* Y3NbO7 in #62, on the lattice of La3NbO7: r²SCAN mean NN distance 2.124 Å, first-shell ⟨d⟩ at the Y site 2.468 Å
* BeCaO2 in #122, +0.5% biaxial strain in the (001) plane: DD-PBE0 lowest photon energy hν with α ≥ 10 μm⁻¹ 8.346 eV, reflectance at 589 nm 7.388 %, 589 nm refractive index 1.746, k (589 nm) 0.000, 193 nm refractive index 1.946, k (193 nm) 0.000
* LaZr7Si8 in #8: r²SCAN volume 18.6 A^3/atom
* ordered Cs2Sr0.5Ca0.5MgBi2 in #1: r²SCAN E − E(I-42m ordering) 2.514 meV per atom
* N3Cl in #36, at 2 GPa: DD-r2SCANH computed minimum direct band gap 5.262 eV
* ordered Ga0.6Al0.4P0.4Sb0.6 in #119, +3% shear strain between [110] and [001]: r²SCAN energy difference ΔE with respect to the unstrained lattice 3.493 meV per atom, shear stress σs 1.477 GPa
* MnCo5 in #65: r²SCAN computed E_gap 0.00 eV
* MgPd2 in #62: GGA-PBEsol volume 15.1 A^3/atom